DFT results

Bi₂Ti₃HfP₂ (space group P3m1); r²SCAN; R(589 nm) 46.41 %; n(589 nm) 3.359; imaginary part of the refractive index at 589 nm 2.464; n(193 nm) 1.558; imaginary part of the refractive index at 193 nm 2.225
MoTa₂S₄Se₂ (space group P-6m2), -3% biaxial strain in the (0001) plane; r²SCAN+rVV10; R(589 nm) 30.81 %; n(589 nm) 3.428; imaginary part of the refractive index at 589 nm 0.459; n(193 nm) 2.259; imaginary part of the refractive index at 193 nm 2.069
ZnPbSrSb₂ (space group Cmc2₁); GGA-PBEsol; R(589 nm) 56.96 %; n(589 nm) 4.577; imaginary part of the refractive index at 589 nm 3.381; n(193 nm) 0.568; imaginary part of the refractive index at 193 nm 1.982
Rh₆NdGe₄ (space group P-6m2); r²SCAN; R(589 nm) 52.49 %; n(589 nm) 3.368; imaginary part of the refractive index at 589 nm 3.046; n(193 nm) 1.769; imaginary part of the refractive index at 193 nm 1.987
Ta₃SBr₇ (space group Cm), +3% uniaxial strain along [010]; r²SCAN+D3(BJ); R(589 nm) 23.74 %; n(589 nm) 2.888; imaginary part of the refractive index at 589 nm 0.175; n(193 nm) 2.500; imaginary part of the refractive index at 193 nm 1.150
V3GaC (space group Cmcm), at 1.5 GPa; r²SCAN; R(589 nm) 52.50 %; n(589 nm) 3.418; imaginary part of the refractive index at 589 nm 3.044; n(193 nm) 1.944; imaginary part of the refractive index at 193 nm 2.336
PdCo₂GeSi₂ (space group P4/mmm), at 12 GPa; r²SCAN; R(589 nm) 52.46 %; n(589 nm) 2.523; imaginary part of the refractive index at 589 nm 2.970; n(193 nm) 2.817; imaginary part of the refractive index at 193 nm 2.286
CuAu-ordered InCuS₂, +0.5% uniaxial strain along [110]; r²SCAN0; R(589 nm) 23.29 %; n(589 nm) 2.864; imaginary part of the refractive index at 589 nm 0.041; n(193 nm) 2.959; imaginary part of the refractive index at 193 nm 1.328; vs lab value: unstrained InCuS2 (chalcopyrite, I-42d): refractive index 2.6
Bi₂RuKO₆ (space group R3), -2.4% biaxial strain in the (0001) plane; r²SCAN (remark: doubtful); R(589 nm) 25.26 %; n(589 nm) 2.472; imaginary part of the refractive index at 589 nm 1.084; n(193 nm) 1.904; imaginary part of the refractive index at 193 nm 1.601
GePt₂S₄Se₂ (space group P3m1); rev-vdW-DF2; R(589 nm) 48.54 %; n(589 nm) 3.874; imaginary part of the refractive index at 589 nm 2.521; n(193 nm) 1.803; imaginary part of the refractive index at 193 nm 2.163
Au₃Ti (space group Pmmn); EV93; R(589 nm) 45.72 %; n(589 nm) 3.239; imaginary part of the refractive index at 589 nm 2.429; n(193 nm) 1.116; imaginary part of the refractive index at 193 nm 1.948
Mg4GaSn5 (space group P4/mmm), +3% uniaxial strain along [110], other dimensions held; GGA-PBEsol; R(589 nm) 77.08 %; n(589 nm) 2.382; imaginary part of the refractive index at 589 nm 5.489; n(193 nm) 0.205; imaginary part of the refractive index at 193 nm 1.925